First-principles data

[ωB97M-V with measured sublimation enthalpies] reaction Cu(hfac)(cod)(g) + 1/2 SiH(CH3)3(g) → Cu(s) + 1/2 Si(CH3)3(OC(CF3)(CHC(CF3)(O)))(g) + 1/2 Hhfac(g) + cod(g), Hhfac: hexafluoroacetylacetone (enol), cod: 1,5-cyclooctadiene, hfac: hexafluoroacetylacetonate (remark: this method missed its lab check): reaction enthalpy at 298 K = -0.33 eV
[ωB97M(2) with measured sublimation enthalpies and rev-vdW-DF2's formation energy of the solid] the reaction 1/2 [ScBr3]2(g) + 4 SiH4(g) → ScSi(s) + 3 SiH3Br(g) + 7/2 H2(g) (remark: the same calculation in ωB97M-V missed its lab check): reaction enthalpy at 298 K = 1.16 eV
[ωB97M(2) with measured sublimation enthalpies] reaction Rh(MeCp)(chd)(g) + 33/4 O2(g) → Rh(s) + C6H6(g) + 6 CO2(g) + 9/2 H2O(g), chd: 1,3-cyclohexadiene (remark: the same calculation in ωB97M-V missed its lab check): reaction enthalpy at 298 K = -36.05 eV
[ωB97M-V with measured sublimation enthalpies and rev-vdW-DF2's formation energy of the solid] the reaction 2 Ni(acac)2(g) + 7 Al(CH3)3(g) → Ni2Al3(s) + 4 Al(acac)(CH3)2(g) + 13/4 C2H4(g) + 13/2 CH4(g), acac: acetylacetonate (remark: this method missed its lab check): reaction enthalpy at 298 K = -13.11 eV